{"compound": "calcium manganese chromium selenide CaMnCr4Se8", "space_group": "F-43m", "system": "uniaxially strained by -1% along [111]", "method": "r2SCAN+rVV10", "magnetic moment [μB/atom]": 1.21}
{"compound": "indium gallium zinc oxide InGaZnO4", "space_group": "R3m", "system": "uniaxially strained by -4.5% along [11-20]", "method": "r2SCAN", "remark": "without LO-TO splitting", "highest-frequency Γ mode without LO–TO splitting [cm-1]": 650}
{"compound": "MgSnN2", "space_group": "Pna21", "method": "r2SCAN", "average volume per atom [Å³ per atom]": 13.9}
{"compound": "SrZrSi2O7", "space_group": "C2", "system": "under biaxial strain of +2% in the (001) plane, other dimensions fixed", "method": "PBEsol", "computed E_gap [eV]": 4.51}
{"compound": "1T-PtS2", "space_group": "P-3m1", "system": "-1.5% equibiaxial strain in (10-10)", "method": "r2SCAN+D3(BJ)", "total energy per atom referenced to zero strain [meV per atom]": 3.118, "average of the two in-plane principal stresses (tension taken as positive) [GPa]": -1.830}
{"compound": "CuAgN2C2O2", "space_group": "C2/m", "method": "LDA", "bulk modulus K [GPa]": 30}
{"compound": "intermetallic LuSc3Ti2Co6", "space_group": "Cm", "method": "r2SCAN", "remark": "doubtful", "computed E_gap [eV]": 0.00}
{"compound": "intermetallic CaSc2Pd3", "space_group": "P4/mmm", "system": "constrained to the CaSc2Ni3 lattice", "method": "r2SCAN+rVV10", "computed E_gap [eV]": 0.00}